Computed values

DFT (r2SCAN) predicts that Ti2AlC (No. 166) has a plasma frequency along the a axis of 4.3 eV and a c-axis plasma frequency of 2.0 eV.
PBEsol + spin-orbit coupling predicts that SrBi3 (Pm-3m) has a plasma frequency of 5.2 eV, an rms Fermi velocity of 0.78 ×10⁶ m/s, an electronic density of states N(EF) for both spin directions of 0.52 per eV per atom, an electron–phonon coupling constant λ of 1.02, an electron-phonon coupling parameter for transport of 1.05 and a phonon energy at which the cumulative transport electron-phonon coupling reaches half its total of 5.4 meV.
DFT (PBEsol) gives SrFeNiAs2 (No. 119) a Drude plasma frequency for carriers of each spin separately of 1.8 eV, a density of states at the Fermi level per spin of 0.24 per eV per atom, a spin-resolved e–ph coupling parameter, either spin of 0.42 and a transport e-ph coupling strength for each spin direction of 0.44.
DFT (r2SCAN) gives Zr2Ag (No. 139) a plasma frequency along the a axis of 3.7 eV and a c-axis plasma frequency of 4.1 eV.
DFT (r2SCAN) predicts that Ni2CuAl (No. 123) has a plasma frequency of 4.1 eV, an rms Fermi velocity of 0.58 ×10⁶ m/s, an electronic density of states N(EF) for both spin directions of 0.21 per eV per atom, an electron–phonon coupling constant λ of 0.11, an electron-phonon coupling parameter for transport of 0.14 and a phonon energy at which the cumulative transport electron-phonon coupling reaches half its total of 19 meV.
DFT (r2SCAN) predicts that LiBaGe2 (No. 62) has a plasma frequency of 2.9 eV, an rms Fermi velocity of 0.64 ×10⁶ m/s, an electronic density of states N(EF) for both spin directions of 0.20 per eV per atom, an electron–phonon coupling constant λ of 0.22, an electron-phonon coupling parameter for transport of 0.24 and a phonon energy at which the cumulative transport electron-phonon coupling reaches half its total of 13 meV.
DFT (r2SCAN) predicts that Sc3RuPt2Ga3 (No. 189) has a plasma frequency of 3.2 eV, an rms Fermi velocity of 0.34 ×10⁶ m/s, a ħω_ln of 14 meV, a λ-weighted rms phonon frequency √⟨ω²⟩ of 18 meV, a λ⟨ω²⟩ of 160 meV² and a phonon energy at 50% of the integrated e-ph coupling strength λ of 14 meV.
PBEsol + spin-orbit coupling gives fcc Ir (Fm-3m) a plasma frequency of 10.1 eV, an rms Fermi velocity of 0.78 ×10⁶ m/s, an electronic density of states N(EF) for both spin directions of 0.89 per eV per atom, an electron–phonon coupling constant λ of 0.40, an electron-phonon coupling parameter for transport of 0.45 and a phonon energy at which the cumulative transport electron-phonon coupling reaches half its total of 19 meV. Experiment gives it an electron–phonon coupling constant of 0.34 (by McMillan's formula).